Computed values

| compound | system | functional | remark | mean ICOHP of the intact back bonds to Ga before the modification (surface N bonded to 1 H of the added atoms) [eV] | mean ICOHP of the intact back bonds to Ga after the modification (surface N bonded to 1 H of the added atoms) [eV] |
|---|---|---|---|---|---|
| GaN(0001), with NH2 on three in four of the top Ga atoms and NH3 on the rest, after adsorbing 3.8 HCl per nm² | 1.05 nm² cell | r²SCAN+rVV10 | a rebuilt layer, which a real surface needn't reach; from a provisional projection; the polar slab has an unscreened field | -5.76 | -5.62 |